Computed values

hydroxylated monoclinic ZrO2 (-111) facet with 4.5 μ-OH groups per nm², N atom (bonded to 3 H, and to Zr of the surface; donating an H bond to O) of intact adsorbed NH3, at a coverage of 0.75/nm²; r2SCAN ΔSCF on r2SCAN+rVV10 geometries (remark: its lab check passed, but had no case like this; a bond of the surface opens); core-level N 1s binding energy (from the vacuum level of the adsorbate-free surface, calibrated to one measured line) 404.36 eV
hydroxylated monoclinic HfO2 (001) facet with 7.6 μ-OH groups per nm², N atom (bonded to 2 C and Hf, and to Hf of the surface) of intact adsorbed HfCp(NMe2)3, at a coverage of 0.95/nm²; HSE06 ΔSCF on r2SCAN+rVV10 geometries (remark: its lab check passed, but had no case like this; partly dissociated, with a bond stretched by over 18%; at best metastable, as a reacted form is lower); core-level N 1s binding energy (from the vacuum level of the adsorbate-free surface, calibrated to one measured line) 402.67 eV
clean TiN(100), surface N atom (bonded to 5 Ti, and to Si of the adsorbate; 0.3 Å above the adsorbate-free surface's top heavy atom) beside intact adsorbed Si(OEt)4, at a coverage of 0.86/nm²; r2SCAN ΔSCF on r2SCAN+rVV10 geometries (remark: its lab check passed, but had no case like this; the hole is probably overscreened in this small cell); core-level N 1s binding energy (from the Fermi level, calibrated to one measured line) 397.22 eV; core-level N 1s binding-energy shift (relative to the substrate's own line) 0.00 eV; final-state (screening) part of the N 1s shift (relative to the substrate's own line) 0.23 eV
amorphous SiO2 with 4.1 OH per nm², N atom (in C2H8NSi; bonded to H, C and Si; accepting an H bond from O) of the adsorbed product of the step O-SiH2(NEt2)* → O-SiH2(NHEt)* + CH2=CH2 (earlier: SiH2(NEt2)2 binds at O-H and loses NEt2 as HNEt2), coverage 0.69 per nm²; HSE06 ΔSCF on r2SCAN+rVV10 geometries (remark: its lab check passed, but had no case like this; one small patch, and a learned potential made the glass; the surface is metastable, as it has a lower form; the product may have lower forms); core-level N 1s binding energy (from the vacuum level of the adsorbate-free surface, calibrated to one measured line) 404.52 eV